Computed values

compound & symmetry & functional & result \\
\hline
CuGaSe2, doped with 10^20.7 cm⁻³ Zn, grown at 950 °C with anion share 1 and copper share 1 and 10^0 bar of hydrogen & - & VASP (PBEsol) & decimal logarithm of the hole number density per cubic centimetre 21.07; acceptor binding energy 0.0408 eV; log10 of the compensating charge concentration in cm⁻³ 20.16; μ − μ$_{sat}$ -0.307 eV \\
BaTa$_2$O$_3$(AsO$_4$)$_2$ & R$\bar{3}$m & DD-r2SCANH with spin-orbit coupling & energy by which the lowest direct gap exceeds the band gap with the DD-r2SCANH functional 0.00 eV \\
CsNaPd4P4 & Pmc21 & r²SCAN & net spin moment 0.00 μB per atom \\
YRu$_2$SiC & Cmcm & r²SCAN & crystallographic density D$_x$ 7.36 g cm⁻³; energy relative to competing phases -75 meV per atom; cohesive energy 6.49 eV per atom; Fermi-level density of states 0.45 per eV per atom \\